Simulation summary

tetragonal MnPd5As in P4/mmm, no. 123, spins parallel by LDA → magnetization M 0.6 μB/atom
tetragonal VSnO4 in I4_1md, no. 109, spins parallel by PBEsol → magnetization M 0.2 μB/atom